Simulation summary

Q: What does ωB97M-V//ωB97X-D3(BJ) give for the gas-phase ion-pair formation e⁻ + SnMe2Br2 → SnMe2Br⁺ + Br⁻ + e⁻ (remark: not checked against measurements)?
A: The thermochemical onset at 0 K is 7.09 eV.

Q: What does r2SCAN-D4//ωB97X-D3(BJ) give for the gas-phase ion-pair formation e⁻ + AlCl(NH2) → Al(NH2)⁺ + Cl⁻ + e⁻ (remark: not checked against measurements)?
A: The thermochemical onset at 0 K is 8.26 eV.

Task: estimate the ωB97M-V//ωB97X-D3(BJ) result for the electron-impact fragmentation of TiF2 gas into the cation TiF⁺ and the atomic anion F⁻ (remark: not checked against measurements).
Answer: thermochemical onset at 0 K 9.88 eV

Task: estimate the r2SCAN-D4//ωB97X-D3(BJ) result for the gas-phase dissociative ionization e⁻ + BHEt → BEt⁺ (rearranged) + H + 2 e⁻ (remark: not checked against measurements).
Answer: thermochemical onset at 0 K 11.51 eV

Task: estimate the B2GP-PLYP-D3(BJ)//ωB97X-D3(BJ) result for the gas-phase ion-pair formation e⁻ + SiEtF2 → SiF2⁻ + C2H5⁺ + e⁻ (remark: not checked against measurements).
Answer: thermochemical onset at 0 K 9.45 eV

Q: What does B2GP-PLYP-D3(BJ)//ωB97X-D3(BJ) give for the electron-induced ion-pair dissociation of gaseous Fe(CO)(NO) into CO⁺ and Fe(NO)⁻ (remark: not checked against measurements)?
A: The thermochemical onset at 0 K is 13.90 eV.

Task: estimate the ωB97M-V//ωB97X-D3(BJ) result for the gas-phase dissociative ionization e⁻ + BH2(iPr) → BH(iPr) + H⁺ + 2 e⁻ (remark: not checked against measurements).
Answer: thermochemical onset at 0 K 17.94 eV

Task: estimate the B2GP-PLYP-D3(BJ)//ωB97X-D3(BJ) result for gas-phase dissociative attachment (e + SnCl3(OH) → OH + SnCl3⁻) (remark: not checked against measurements).
Answer: thermochemical onset at 0 K -0.56 eV

Q: What does B2GP-PLYP-D3(BJ)//ωB97X-D3(BJ) give for the electron-impact fragmentation of ZrOBr gas into the cation ZrBr⁺ and the atomic anion O⁻ (remark: not checked against measurements)?
A: The thermochemical onset at 0 K is 13.10 eV.

Q: What does r2SCAN-D4//ωB97X-D3(BJ) give for the gas-phase dissociative electron attachment e⁻ + ZrCpH2 → ZrCpH⁻ + H (remark: not checked against measurements; a ground state's spin is unsure)?
A: The thermochemical onset at 0 K is 2.17 eV.

Task: estimate the ωB97M-V//ωB97X-D3(BJ) result for e + CCl3I → Cl + CCl2I+ + 2e (dissociative ionization, gas phase).
Answer: thermochemical onset at 0 K 10.68 eV

Task: estimate the CCSD(T)//ωB97X-D3(BJ) result for the electron-impact fragmentation of CF2ClI gas into the cation CF2I⁺ and the atomic anion Cl⁻ (remark: not checked against measurements).
Answer: thermochemical onset at 0 K 7.91 eV

Q: What does B2GP-PLYP-D3(BJ)//ωB97X-D3(BJ) give for the gas-phase dissociative ionization e⁻ + SiH2Me2 → SiHMe2 + H⁺ + 2 e⁻ (remark: not checked against measurements)?
A: The thermochemical onset at 0 K is 17.46 eV.

Q: What does B2GP-PLYP-D3(BJ)//ωB97X-D3(BJ) give for the gas-phase ion-pair formation e⁻ + Zr(NEtMe)4 → Zr(NEtMe)3⁺ (rearranged) + NEtMe⁻ + e⁻ (remark: not checked against measurements)?
A: The thermochemical onset at 0 K is 7.99 eV.

Task: estimate the CCSD(T)//ωB97X-D3(BJ) result for the gas-phase dissociative electron attachment e⁻ + SiMe2I → SiMe2 + I⁻ (remark: not checked against measurements).
Answer: thermochemical onset at 0 K -0.69 eV

Task: estimate the ωB97M-V//ωB97X-D3(BJ) result for the gas-phase dissociative ionization e⁻ + In(OMe)2 → In(OMe) + OCH3⁺ (rearranged) + 2 e⁻ (remark: not checked against measurements).
Answer: thermochemical onset at 0 K 8.24 eV

Q: What does ωB97M-V//ωB97X-D3(BJ) give for the gas-phase ion-pair formation e⁻ + SnCl2(OiPr) → SnCl(OiPr)⁺ + Cl⁻ + e⁻ (remark: not checked against measurements)?
A: The thermochemical onset at 0 K is 7.30 eV.

Q: What does B2GP-PLYP-D3(BJ)//ωB97X-D3(BJ) give for the gas-phase dissociative ionization e⁻ + SiCl2(OH)2 → SiCl2(OH) + OH⁺ + 2 e⁻ (remark: not checked against measurements)?
A: The thermochemical onset at 0 K is 18.53 eV.

Task: estimate the PBE0-D3(BJ)//ωB97X-D3(BJ) result for the gas-phase dissociative electron attachment e⁻ + Bi(OMe) → Bi⁻ + OCH3 (remark: not checked against measurements).
Answer: thermochemical onset at 0 K 0.98 eV

Task: estimate the r2SCAN-D4//ωB97X-D3(BJ) result for the gas-phase dissociative ionization e⁻ + SiF3(NHMe) → SiF3 + NHMe⁺ (rearranged) + 2 e⁻ (remark: not checked against measurements).
Answer: thermochemical onset at 0 K 10.66 eV

Task: estimate the B2GP-PLYP-D3(BJ)//ωB97X-D3(BJ) result for neutral pyridine loss from gaseous Ni(CO)2(py) upon electron attachment to give Ni(CO)2⁻ (py: pyridine) (remark: not checked against measurements; the double hybrid and the other functionals disagree; spin-contaminated).
Answer: thermochemical onset at 0 K 2.75 eV

Task: estimate the B2GP-PLYP-D3(BJ)//ωB97X-D3(BJ) result for the electron-impact fragmentation of OAc gas into the cation CH3CO⁺ and the atomic anion O⁻ (parent molecule: the neutral radical of the acetato ligand) (remark: not checked against measurements).
Answer: thermochemical onset at 0 K 9.86 eV

Task: estimate the ωB97M-V//ωB97X-D3(BJ) result for e + GaH(NH3) → H + Ga(NH3)+ + 2e (dissociative ionization, gas phase) (remark: not checked against measurements).
Answer: thermochemical onset at 0 K 7.77 eV

Q: What does CCSD(T)//ωB97X-D3(BJ) give for the gas-phase dissociative ionization e⁻ + Sn(OMe)2 → Sn(OMe)⁺ + OCH3 + 2 e⁻ (remark: not checked against measurements)?
A: The thermochemical onset at 0 K is 10.03 eV.

Task: estimate the r2SCAN-D4//ωB97X-D3(BJ) result for the electron-induced ion-pair dissociation of gaseous IrI(CO)2 into CO⁺ and IrI(CO)⁻ (remark: not checked against measurements).
Answer: thermochemical onset at 0 K 13.41 eV

Q: What does ωB97M-V//ωB97X-D3(BJ) give for the electron-induced cleavage of a free W(PF3)3 molecule into neutral W(PF3)2, the PF3⁺ fragment ion and 2 outgoing electrons (remark: not checked against measurements)?
A: The thermochemical onset at 0 K is 14.13 eV.

Q: What does ωB97M-V//ωB97X-D3(BJ) give for gas-phase dissociative attachment (e + SnF(NH2) → NH2 + SnF⁻) (remark: not checked against measurements)?
A: The thermochemical onset at 0 K is 2.28 eV.

Task: estimate the B2GP-PLYP-D3(BJ)//ωB97X-D3(BJ) result for the gas-phase dissociative electron attachment e⁻ + NEtMe2 → NMe2 + C2H5⁻ (parent molecule: ethyldimethylamine) (remark: not checked against measurements).
Answer: thermochemical onset at 0 K 3.52 eV

Q: What does CCSD(T)//ωB97X-D3(BJ) give for e + WFCl3 → F + WCl3+ + 2e (dissociative ionization, gas phase) (remark: not checked against measurements; a ground state's spin is unsure)?
A: The thermochemical onset at 0 K is 13.26 eV.

Q: What does r2SCAN-D4//ωB97X-D3(BJ) give for the gas-phase dissociative electron attachment e⁻ + InH2(iPr) → InH(iPr) + H⁻ (remark: not checked against measurements)?
A: The thermochemical onset at 0 K is 2.14 eV.

Q: What does r2SCAN-D4//ωB97X-D3(BJ) give for the reaction Be(OH)2(g) + e⁻ → Be(OH)⁺(g) + OH⁻(g) + e⁻ (remark: not checked against measurements)?
A: The thermochemical onset at 0 K is 12.38 eV.

Task: estimate the PBE0-D3(BJ)//ωB97X-D3(BJ) result for the electron-induced loss of a singly charged chlorine cation from gas-phase NiHCl leaving neutral NiH and 2 free electrons (remark: not checked against measurements).
Answer: thermochemical onset at 0 K 16.45 eV